Computed values

chromium aluminum phosphide Cr₆AlP (space group Pm-3, #200) by BEEF-vdW → density of states within about 0.4 eV of the Fermi energy 0.729 states/eV per atom
molybdenum vanadium selenide Mo₂VSe₆ (space group Cm, #8), two-dimensional structure, 2L by r2SCAN+rVV10 → calculated energy band gap 0.00 eV
Ti₂Pt₂InBi intermetallic (space group I-42d, #122) by DFT-PBEsol (remark: doubtful) → CBM effective mass 0.66 m₀
RbKGeI₄ (space group Cmcm, #63) by DFT-PBEsol (remark: doubtful: it relaxed to a cell whose proportions differ from the given one's by over 8%) → hole conductivity effective mass (directional harmonic mean) 0.111 m₀, ΔE_mix vs. I4/mmm Rb₂GeI₄ and I4/mmm K₂GeI₄ 0.771 meV/atom
MgLaNO (space group Pca21), Bi substituting for Mg, 1 in 8 by GAM (remark: doubtful: it includes the strain energy of another functional's geometry) → substitutional energy 4.35 eV
Y2PdAg (space group Fm-3m), Pb substituting for Ag, 12.5% Pb by v2-sregTM → density of states within about 0.4 eV of the Fermi energy 0.703 states/eV per atom
PtHf₂Se₄Te₂, two-dimensional structure by r2SCAN+D3(BJ) (remark: doubtful) → valence band maximum below the vacuum level 5.02 eV
WSO₂ (space group P4/mmm, #123) by vdW-DF-C09 → B0 181 GPa
Ir₂Rh intermetallic (space group P-3m1, #164), (0001) slab, 19.8-Å-thick slab by vdW-DF → calculated energy band gap 0.00 eV
PtFeCa₃SrO₈ (space group Amm2, #38) by DFT-r2SCAN (remark: doubtful: the cell and its end members may not have kept one structure) → ΔE_mix vs. Cmmm Sr₄FePtO₈ and Cmmm Ca₄FePtO₈ 8.945 meV/atom
In₃As₂Sb (space group P6₃mc, #186), neutral Sb vacancy (VSb), 36-site supercell by BEEF-vdW (remark: doubtful: the moment doesn't fit the electron count, so bands are partly filled on this k-mesh) → net spin magnetisation per cell 0.749 μB, max. atomic spin moment ms 0.069 μB
ZrSHBr (space group R3m) by PET-OMat-S+D3(BJ) (machine-learned potential) → elastic stiffness constant C44 8.08 GPa, Voigt-Reuss-Hill Poisson ratio ν_VRH 0.257
Pd3PtSi4 (space group Pm) by MACE-MPA-0 (machine-learned potential) → G_Hill 62.23 GPa, E_Hill 164.5 GPa, max. Γ phonon freq. (computed cell) 336.4 cm⁻¹, ΔE_mix vs. Pnma PtSi and Pnma PdSi -3.510 meV/atom, Voigt-Reuss-Hill Poisson ratio ν_VRH 0.322, longitudinal wave velocity of the polycrystalline aggregate 5.198 km s⁻¹
ZrTi5C6 (space group C2/m) by PET-MAD-S 1.6 (machine-learned potential) → formation energy per atom -1.01 eV atom⁻¹
Ti3Pd4In2 (space group P-3m1), (10-10) surface, 11.5 Å film by MACE-MPA-0 (machine-learned potential) → surface formation energy 1.42 J/m2
WRh (space group P4/mmm) by DFT-PBEsol → density of states within about 0.2 eV of the Fermi energy 0.492 states/eV per atom, Fermi-surface average of vF 7.237 10⁵ m/s
Mg₃PtPd intermetallic (space group Cmcm, #63), (001) slab, 9.1-Å-thick slab by DFT-r2SCAN → surface formation energy 1.14 J/m2
LaY5As6 (space group C2/m) by r2SCAN+SOC → calculated energy band gap 0.00 eV
In4BiTe3 (space group I4/mmm), neutral Te vacancy (site 2 of 2), 32-atom cell, from the pure elements by DFT-PBEsol → ΔEf 1.61 eV
zirconium vanadium sulfide ZrVS₄ (space group Pc, #7), (010) slab, 18.1-Å-thick slab by BLYP → work function φ 4.84 eV
tantalum sulfide TaS₂, substitutional N on the S site (NS) in a sheet, N doping level: 4.17% by DFT-PBEsol → density of states within about 0.4 eV of the Fermi energy 0.372 states/eV per atom
yttrium bismuth chloride YBiCl₆ (space group C2, #5), substitutional S on the Cl site (SCl) (site 2 of 3), substitution level 1/24 by optB88-vdW → net spin magnetisation per cell 1 μB, max. atomic spin moment ms 0.508 μB
KHSeO₃ (space group P-1, #2), (001) slab, 11.7-Å-thick slab by DFT (LDA) → valence band maximum below the vacuum level 5.60 eV
AlGeO₃ (space group P-31m, #162) by DFT-r2SCAN → elastic stiffness constant C33 216.5 GPa, elastic stiffness constant C44 46.30 GPa, Voigt-Reuss-Hill Poisson ratio ν_VRH 0.277, longitudinal wave velocity of the polycrystalline aggregate 7.704 km s⁻¹, transverse elastic wave velocity in the polycrystal 4.279 km s⁻¹, Debye temperature from elastic wave velocities 625.8 K